Formula, Case, Functional, Remark, Polar displacement of the metal atoms along the metal–oxygen chains [Å]
2D TaOClBr of NbOI2 type with alternating Cl–Br bridge order and metal pairing across Cl, energy-minimized from a polar starting model, r²SCAN+rVV10, this method missed its lab check; it has no polar well; another form is lower than the polar one, 0.000